Calculated properties

At the HSE06+D3 level, GeH₃Cl (space group Cmc2₁) (at 1 GPa) shows a maximum first-shell Ge–neighbour separation r_max of 1.512 Å and a volumetric strain of -11.00 %.
At the PBEsol level, Cd₃BeSe₄ (space group R3m) shows a calculated smallest valence-to-conduction band gap at the same k-point of 0.783 eV.
At the WC level, MgInSnSb (space group P4mm) (remark: doubtful: it includes the strain energy of another functional's geometry) shows a heat of formation of -0.07 eV per atom.
At the HSE06 level, zircon-type GdVO₄ (+1% uniaxial strain along [110]) shows a magnetic moment of 1.17 Bohr magnetons per atom.